Simulation summary

formula & case & functional & remark & integrated IR absorption intensity per cell, polarised along the surface normal [km/mol] \\
\hline
clean Si(001)-(2×1) surface & band of the symmetric Si-Cl stretch of Cl bonded to Si (one mode per cell) at the reacting site after the step SiH2Cl2(g) → SiHCl2* + H* (at neighbouring atoms of two dimers in one row (bare Ge and bare Ge)), simulation cell of 2.4 nm² & rev-vdW-DF2 & not checked against measurements; the product may have lower forms & 12 \\
α-cristobalite SiO2(101) with 4.9 single silanols per nm² & band of the O-Si stretch of SiH3 bonded to O (mixed with the Si-O stretch of O bonded to Hf and Si; symmetric Hf-O stretch of O bonded to Hf and Si; one mode per cell) at the reacting site after the step Hf-O-H* + SiH3(NiPr2) → Hf-O-SiH3* + HNiPr2 (earlier: HfCl4 binds at O-H and loses Cl as HCl, then H2O replaces the grafted group's Cl with OH, releasing HCl (three times)), 1.6 nm² cell & rev-vdW-DF2 & not checked against measurements; the product may have lower forms & 9.9 \\